{"compound": "rhombohedral MgSc2SiS6", "space_group": "No. 148", "method": "PBEsol", "remark": "without LO-TO splitting", "highest zone-center phonon frequency [cm-1]": 379}
{"compound": "tetragonal Hf3FeIr2", "space_group": "No. 123", "method": "PET-OMat-S (machine-learned potential)", "volume [Å³/atom]": 17.0}
{"compound": "Hf5C4As", "space_group": "Immm", "method": "GAM", "density of states within about 0.2 eV of the Fermi level [states/eV per atom]": 0.195}
{"compound": "rhombohedral Ta2V3W", "space_group": "No. 166", "system": "+2% biaxial strain in the (11-20) plane, other dimensions held", "method": "HISS+SOC", "theoretical band gap [eV]": 0.00}
{"compound": "MnOBr", "space_group": "Pmmn", "method": "r2SCAN+rVV10", "theoretical band gap [eV]": 0.00}
{"compound": "triclinic Na8Mo2N4SO3", "space_group": "No. 1", "method": "vdW-DF-C09", "theoretical smallest direct gap [eV]": 2.312}
{"compound": "tetragonal ordered ZnSn0.5Si0.5P2", "space_group": "No. 82", "method": "r2SCAN+rVV10", "mean electron effective mass [m_e]": 0.40}
{"compound": "trigonal Ti2N2Se", "space_group": "No. 164", "method": "LDA", "density of states within about 0.2 eV of the Fermi level [states/eV per atom]": 0.164}